[transition-state theory on optB88-vdW//r2SCAN+rVV10] amorphous SiO2 surface with an OH density of 4.1 nm⁻², butylamine adsorbed, surface cell area 1.45 nm², p = 10 Pa (remark: not checked against measurements; one patch of a glass that a learned potential made; the slab has a lower form): log10(θ) at adsorption-desorption equilibrium for the intact molecule, 250 °C, reactions ignored = -0.3
[r2SCAN+rVV10] clean (0001) surface of ruthenium, reaction Hf(NMe2)4 → C8H23HfN4* + H* (by C-H scission; Hf(NMe2)4 = tetrakis(dimethylamido)hafnium) at a full inhibitor layer of pyridine (bound by pyridine → pyridine*; 2.5 per nm²), in-plane cell area 1.57 nm² (remark: not checked against measurements; an unconfirmed saddle; the inhibitors move aside, over an unknown barrier): ΔE_TS (vs. separated reactants) = 0.12 eV, ΔE‡ (from the adsorbed state) = 1.08 eV, change in transition-state energy due to the inhibitor (inhibited − uninhibited, most favorable site on each) = 3.69 eV
[B2GP-PLYP-D3(BJ)//ωB97X-D3(BJ)] gaseous TeF2, name: tellurium difluoride (remark: not checked against measurements): vertical IP = 9.26 eV, IE_ad = 9.19 eV, vertical electron affinity (VEA) = 0.68 eV, vertical detachment energy (VDE) of the anion = 3.06 eV
[PBEsol (partly with r2SCAN force constants) + T-matrix and Boltzmann transport] alpha-gallia [R-3c], N_O defect, 1×10²⁰ cm⁻³ of defects in the -1 charge state, neglecting phonon-carrier scattering (remark: the same calculation in r2SCAN missed its lab check on dopants that give free carriers; the defect's scattering is probably a little low): average phonon-defect scattering rate at 1.5 THz due to force-constant changes only = 0.11 ns⁻¹, average phonon-defect scattering rate at 2 THz due to force-constant changes only = 0.48 ns⁻¹, average phonon-defect scattering rate at 3 THz due to force-constant changes only = 6.5 ns⁻¹, average phonon-defect scattering rate at 4 THz due to force-constant changes only = 29 ns⁻¹, average phonon-defect scattering rate at 6 THz due to force-constant changes only = 18 ns⁻¹, average phonon-defect scattering rate at 8 THz due to force-constant changes only = 56 ns⁻¹
[PBEsol on HSE06 geometries] alpha-gallium(III) nitride, (Al_Ga–N_i) defect complex, charge 0, spin 1/2, about C1 symmetry, nucleus: N with 1 N at 1.36 Å, 2 Ga at 1.89 to 1.95 Å and 1 Al at 2.15 Å, part of the defect, 1.36 Å from the atom with the most spin: ¹⁴N isotropic hyperfine coupling constant = 4.75 MHz, ¹⁴N anisotropic hyperfine constant b (A∥ = a + 2b) = 14.1 MHz, ¹⁴N nuclear quadrupole coupling constant = -4.09 MHz, atomic spin population (Voronoi partitioning) = 0.260 electrons
[r2SCAN+rVV10] hydrogenated a-SiCN containing 39 atom % H (Si36N22C28H54 supercell), one NO molecule, passing through a ring of 13 Si, 10 C and 3 N at one cell's bottleneck, centered 1.89 Å from the nearest atom of the glass before gas insertion, closest approach N to H 2.14 Å (remark: not checked against measurements; the glass is a bond-switching model; the search can miss sites where the gas takes an electron or reacts): overall permeation barrier along the optimal minimum-energy path (MEP) through the glass, referenced to the isolated gas species = 0.26 eV, diffusion barrier (highest point on the lowest-barrier path through the glass, relative to the lowest-energy site) = 0.62 eV, change in the permeation barrier due to zero-point motion = 0.04 eV
[HSE06 at r2SCAN's lattice] diamond cubic Si [Fd-3m], interstitial C next to interstitial O, charge 0, Cs symmetry, local vibrational mode: the 3rd highest of 5: vibrational wavenumber in the harmonic approximation using a cell with 64 sites and a single k point = 760 1/cm
[r²SCAN] cubic titanium mononitride [Fm-3m], S trapped at a vacancy of N, sulfur with 6 Ti in its first coordination shell (remark: rough, from a coarse k-mesh): relaxation volume = 11.9 Å³